Computed values

KAgSe in P4/nmm
functional: optB88-vdW
computed widest gap in the density of states around EF: 0.434 eV
computed HOMO-LUMO gap: 0.434 eV

Al3B3P4As2 in Cm, Ga substituting for B (next to 1 As and 3 P), 1 in 6
functional: DFT-LDA
computed widest gap in the density of states around EF: 0.393 eV
computed HOMO-LUMO gap: 0.393 eV

triclinic RbMnO2 in P-1, V_Rb^× center (7-fold site), 24-atom simulation cell
functional: r2SCAN meta-GGA
remark: not the ground state
computed widest gap in the density of states around EF: 0.755 eV
computed HOMO-LUMO gap: 0.755 eV

tetragonal AgAlTe2 in I-42d, Bi_Ag center, 1 out of 8
functional: DD-r²SCANH
computed widest gap in the density of states around EF: 1.394 eV
computed HOMO-LUMO gap: 1.394 eV
experiment: undoped AgAlTe2 (chalcopyrite, I-42d): band gap = 2.27 eV (300 K)

dreyerite (BiVO4), Re_V center, 1 out of 6
functional: r2SCAN meta-GGA
computed widest gap in the density of states around EF: 2.074 eV
computed HOMO-LUMO gap: 0.429 eV

rhombohedral Bi2FeAlO6 in R-3, Cd_Fe center, 1 out of 4
functional: PBE0
remark: not the ground state
computed widest gap in the density of states around EF: 2.878 eV
computed HOMO-LUMO gap: 0.000 eV
M_tot per cell: 14 μ_B
highest spin moment of any atom: 4.106 μ_B

tetragonal Cu2AlBSe4 in I-4, Ge_B center, 1 out of 4
functional: HSE06 hybrid DFT
computed widest gap in the density of states around EF: 1.075 eV
computed HOMO-LUMO gap: 0.000 eV

monoclinic Ga2Si2O7 in C2/m
functional: DD-r²SCANH
computed widest gap in the density of states around EF: 7.533 eV
computed HOMO-LUMO gap: 7.533 eV